{"compound": "monoclinic N₅PSi₂Zn", "space_group": "P2₁, no. 4", "method": "HSE06 hybrid DFT", "theoretical direct gap Eg^dir [eV]": 4.98}
{"compound": "rhombohedral CdGeTe₂", "space_group": "R3m, no. 160", "method": "r2SCAN+rVV10", "magnetization M [Bohr magnetons per atom]": 0.00}
{"compound": "tetragonal B₂CuLiS₄", "space_group": "I-4, no. 82", "method": "HSE06 hybrid DFT", "theoretical direct gap Eg^dir [eV]": 3.01, "mass per unit volume [g/cm³]": 3.19}
{"compound": "Be5CN2", "space_group": "I-4m2", "method": "MPB, on r2SCAN with the gap of HSE06", "lower wavelength bound of a waveguide's anomalous-dispersion regime [nm]": 476}